Simulation summary

At the r²SCAN+rVV10 on r²SCAN geometries level, an extra In atom in amorphous Si2N2O (charge 0, mean over cells' lowest sites) (remark: not checked against measurements; a learned potential made the glass; charge or spin leaves the guest in some cells; the guest binds to a flaw of the glass in some cells) shows an insertion energy relative to bulk In of 1.57 eV and a solution energy (atomic In reference) of -1.08 eV.
According to optB86b-vdW on r²SCAN geometries, interstitial Si in Nb2N [P-31m] (remark: not checked against measurements; a lower, disordered structure isn't counted; it pushes an atom of N off its site) has an E_sol(Si) vs. bulk Si of 3.24 eV.
According to r²SCAN+rVV10 on rescaled r²SCAN geometries, the O interstitial (O_i) in tungsten [#223] (energetically preferred site, O with 5 neighboring W, referenced to O2 gas) (remark: the same calculation in r2SCAN missed its lab check on heats of solution) has a solution energy E_sol excluding zero-point energy of -0.48 eV and an E_sol incl. r2SCAN ZPE of -0.42 eV.
According to r²SCAN, an extra Ru atom in amorphous SiBCN with 8% H (charge 0, mean over cells' lowest sites) (remark: not checked against measurements; the glass is a bond-switching model; the guest binds to a flaw of the glass in some cells; the glass settled further in some cells) has an insertion energy relative to bulk Ru of 0.84 eV and a solution energy (atomic Ru reference) of -5.43 eV.
At the r²SCAN+rVV10 on r²SCAN geometries level, an Ag atom dissolved interstitially in amorphous Na2Si2O5 (charge state q = +1, electron chemical potential at midgap, average over the cells' most stable sites) (remark: not checked against measurements; a learned potential made the glass) shows an insertion energy relative to bulk Ag of 1.39 eV and a solution energy (atomic Ag reference) of -1.78 eV.
According to r²SCAN, an K atom dissolved interstitially in amorphous Ga2O3 (charge state q = +1, electron chemical potential at midgap, average over the cells' most stable sites) (remark: not checked against measurements; a learned potential made the glass) has an insertion energy relative to bulk K of -3.13 eV and a solution energy (atomic K reference) of -3.97 eV.
At the PBEsol on rescaled r²SCAN geometries level, interstitial F in Cu [Fm-3m] (most stable site, F taken from F2 gas) (remark: not checked against measurements) shows a solution energy E_sol excluding zero-point energy of 0.64 eV and an E_sol incl. r2SCAN ZPE of 0.67 eV.
At the r²SCAN on r²SCAN+rVV10 geometries level, one Ne atom in amorphous ZrO2 network (most stable site in a single supercell, center 2.28 Å from the nearest unperturbed host atom, shortest guest–host distance d(Ne–O) = 2.48 Å) (remark: not checked against measurements; a learned potential made the glass) shows a solution energy E_sol (gas-phase reference, negative = bound) of 0.44 eV.
At the r²SCAN level, the C interstitial (C_i) in dititanium nitride [#136] (most stable site, C takes a site of N and pushes that atom out, C next to 6 Ti, host N displaced off the lattice sites, C taken from CH4 with release of H2) (remark: not checked against measurements; the lowest interstitial has a host atom off its site, which may take a high barrier to reach; in the undisturbed crystal it would dissolve less, bind to vacancies much more strongly and perhaps move faster) shows a solution energy E_sol excluding zero-point energy of 0.77 eV and an E_sol (with ZPE) of 0.21 eV.
According to RPBE on r²SCAN geometries, an Mg atom dissolved interstitially in amorphous TiSi (relaxed from the largest voids, site-averaged) (remark: not checked against measurements; a learned potential made the glass) has an insertion energy relative to bulk Mg of 1.06 eV.
According to r²SCAN+rVV10, one CH4 molecule in porous methylated silica glass (SiCOH) containing two CH3 groups per three Si (modeled by Si27C18O45H54) (most favorable site in one cell, center to nearest glass atom 2.82 Å before insertion, shortest contact after insertion 2.53 Å for H–H) (remark: not checked against measurements; the glass is a bond-switching model) has a solution energy E_sol (gas-phase reference, negative = bound) of -0.25 eV and a zero-point energy (ZPE) contribution to the energy of solution of 0.03 eV.
According to r²SCAN+rVV10, one Ne atom in amorphous SiOCN containing 11 atomic percent hydrogen (modeled as Si40O40N18C10H14) (most stable site in a single supercell, center 2.57 Å from the nearest unperturbed host atom, shortest guest–host distance d(Ne–H) = 2.57 Å) (remark: not checked against measurements; the glass is a bond-switching model) has a solution energy E_sol (gas-phase reference, negative = bound) of -0.15 eV and a zero-point energy (ZPE) contribution to the energy of solution of 0.01 eV.
According to r²SCAN+rVV10 on r²SCAN geometries, a-SiOₓ with x = 1.5 and one extra Mo atom (q = 0, ensemble mean over amorphous models, lowest-energy site in each) (remark: not checked against measurements; the glass is a bond-switching model) has an insertion energy relative to bulk Mo of 2.95 eV and a solution energy (atomic Mo reference) of -3.03 eV.
At the r²SCAN+rVV10 on rescaled r²SCAN geometries level, one P atom captured by the Al monovacancy in copper dialuminide [#140] (2 Cu and 4 Al around P, counting Al vacancy formation relative to pure Al, P supplied by PH3 with loss of H2) (remark: not checked against measurements) shows a solution energy E_sol excluding zero-point energy of 0.41 eV and an E_sol incl. r2SCAN ZPE of 0.22 eV.
According to r²SCAN+rVV10, one Ar atom in Si28B6P4O75 model of BPSG with three B and two P for every 14 Si (most stable site in a single supercell, center 3.11 Å from the nearest unperturbed host atom, shortest guest–host distance d(Ar–O) = 3.14 Å) (remark: not checked against measurements; the glass is a bond-switching model) has a solution energy E_sol (gas-phase reference, negative = bound) of -0.26 eV and a zero-point energy (ZPE) contribution to the energy of solution of 0.02 eV.
According to rev-vdW-DF2 on r²SCAN+rVV10 geometries, one CO molecule in phosphosilicate glass with one P to eight Si (modelled as Si32P4O74) (at one cell's lowest site, centred 2.93 Å from the nearest atom of the undisturbed glass, closest contact C to O 2.82 Å) (remark: not checked against measurements; the glass is a bond-switching model) has a solution energy E_sol (gas-phase reference, negative = bound) of -0.25 eV.
At the PBEsol on r²SCAN geometries level, a Co-on-Ta substitution (Co_Ta) in TiTaN2 [#141] (atomically ordered alloy) (remark: not checked against measurements) shows an E_sol(Co), μ_Co = E_bulk(Co), μ_Ta = E_bulk(Ta) of 2.83 eV.
At the r²SCAN+rVV10 on r²SCAN geometries level, an extra Zn atom in hydrogenated amorphous silicon carbonitride (SiCN:H) with 39% H (charge 0, mean over cells' lowest sites) (remark: not checked against measurements; the glass is a bond-switching model) shows an insertion energy relative to bulk Zn of 0.67 eV and a solution energy (atomic Zn reference) of -1.01 eV.
At the r²SCAN level, an Ag-on-Al substitution (Ag_Al) in ruthenium aluminide [#221] (remark: not checked against measurements) shows an E_sol(Ag), μ_Ag = E_bulk(Ag), μ_Al = E_bulk(Al) of 3.57 eV.
At the HSE06 on r²SCAN geometries level, an interstitial Be solute atom in hydrogenated amorphous silicon carbonitride SiCN:H (39% H) (charge state q = +2, electron chemical potential at midgap, average over the cells' most stable sites) (remark: not checked against measurements; the glass is a bond-switching model; the glass settled further in some cells) shows a solution energy (atomic Be reference) of -2.11 eV.
At the r²SCAN level, the C interstitial (C_i) in tantalum nitride [#187] (most stable site, C takes a site of N and pushes that atom out, C next to 1 N, host N displaced off the lattice sites, C taken from CH4 with release of H2) (remark: not checked against measurements) shows a solution energy E_sol excluding zero-point energy of 7.28 eV and an E_sol (with ZPE) of 6.77 eV.
According to PBEsol on r²SCAN geometries, an extra Ir atom in amorphous Ta50N32O18 (relaxed from the largest voids, mean over sites) (remark: not checked against measurements; a learned potential made the glass; the glass settled further at some sites) has an insertion energy relative to bulk Ir of 0.80 eV.
According to r²SCAN+rVV10 on rescaled r²SCAN geometries, one nitrogen atom captured by a single vacancy in rhodium [#225] (N adjacent to 5 Rh, relative to the vacancy-free host and N2 gas) (remark: not checked against measurements) has a solution energy E_sol excluding zero-point energy of 2.73 eV and an E_sol incl. r2SCAN ZPE of 2.75 eV.
At the RPBE on rescaled r²SCAN geometries level, one F atom captured by the Al monovacancy in trinickel aluminide [#221] (1 Al and 2 Ni around F, one Ni hop giving V_Ni + Ni_Al, vacancy E_f included, F uptake from HF with H2 evolution, removed Al relative to its elemental phase) (remark: not checked against measurements; run without spin, though r2SCAN would give the crystal moments) shows a solution energy E_sol excluding zero-point energy of 4.85 eV and an E_sol incl. r2SCAN ZPE of 4.78 eV.